Simulation summary

## PtNiGeSi [Pmm2], at 5 GPa
r2SCAN results
lowest zone-centre optic mode frequency (negative when imaginary): 131.8 cm^-1